MgO, (Ga_Mg + Ga_Mg) complex, charge -1, spin 1/2, about C2h symmetry, nucleus: Mg with 6 O at 2.01 to 2.12 Å, 4.24 Å from the atom with the most spin, mean of 4 alike by DFT-HSE06 (remark: this charge is never the stable one; the isotropic part lacks core polarization) => principal ²⁵Mg hyperfine value (smallest in size) -2.23 MHz, principal ²⁵Mg hyperfine value (middle in size) -2.25 MHz, principal ²⁵Mg hyperfine value (largest in size) -2.90 MHz